Computed values

Crystal & Space group & Case & Method & Remark & Result \\
\hline
In2NP & R3m & -1% biaxial strain in the (0001) plane & DFT-PBE & - & strain component in the direction normal to (0001) 0.586 % \\
Al5InSb6 & P31m & +2% biaxial strain in the (0001) plane, other dimensions held & HSE06@PBE & - & computed bandgap energy 1.2 eV \\
ordered W$_{0.75}$Mo$_{0.25}$Si$_{2}$ & #12 & uniaxial strain ε = -1.5% along [010] & MACE-MPA-0 (machine-learned potential) & - & E(ε) − E(0) 4.194 meV per atom; uniaxial tensile stress (negative in compression) -6.603 GPa \\
InGaAlN$_{3}$ & #156 & - & DFT-PBEsol & doubtful & harmonic average of the effective mass of holes over crystal directions 0.380 mₑ \\